Simulation summary

formula & space group & theory & enthalpy of formation [eV atom⁻¹] \\
\hline
NbHf$_{4}$C$_{5}$ & R$\bar{3}$m & r2SCAN & -1.00 \\
orthorhombic SmNiGa4 & Cmcm, orthorhombic & PBEsol & -0.59 \\